* hexagonal intermetallic NdMgGa [P-62m, no. 189], (11-20) surface plane: r2SCAN surface energy 1.1 J/m2
* CaTiMo(AsO4)3 [R3c], (01-12) surface: r²SCAN+U surface energy 0.6 J/m2
* monoclinic Cu2CdGeSe3S [Cm, no. 8], (11-2) surface plane: r2SCAN surface energy 0.5 J/m2
* Ta4SiC2 [Cmcm], (130) surface: r2SCAN surface energy 1.9 J/m2
* rhombohedral Pd3Te8 (palladium telluride) [R-3, no. 148], (11-20) surface plane: r2SCAN surface energy 0.3 J/m2
* monoclinic FeGa7Al24N32 (iron gallium aluminum nitride) [Cm, no. 8], (010) surface plane: r2SCAN surface energy 2.4 J/m2
* cubic Li2BaSrH6 (lithium barium strontium hydride) [Fm-3m, no. 225], (311) surface plane: r2SCAN surface energy 0.7 J/m2
* Sr3Ga3Ge2TaO14 [P321], (11-21) surface: r2SCAN surface energy 1.1 J/m2